Calculated properties

Compound; Symmetry; System; Method; Net magnetic moment [μB/atom]
SrMnF6; R-3m; -; AM05; 0.38
MoGaO4; I41md; (110) surface, 9.2 Å film; HSE06 hybrid DFT; 0.17
Co3NiAu2Cu2N2; Fmmm; -; DFT-LDA; 0.33
Ru4FeAl5; P4/mmm; (110) face, 6.3 Å thick film; DFT (PBEsol); 0.22
Ti2FeIr; P4/mmm; -; r2SCAN meta-GGA; 0.18
RbCrSe2; P-3m1; -; optB86b-vdW+U+SOC; 0.75
Co2Pt4Ni3; C2/m; -; BEEF-vdW; 0.80
Co3Si; Cmcm; (100) surface, 9.3 Å film; DFT (PBEsol); 0.76
Mn2AuN; R-3m; (11-20) face, 8.6 Å thick film; DFT (PBEsol); 1.25
VMoF6; R-3; -; HSE06 hybrid DFT; 0.62
VTeSe4; C2/m; sheet, 3 layers; HSE06+D3(BJ); 0.17
NdTlS2; R-3m; -; DFT (PBEsol); 0.75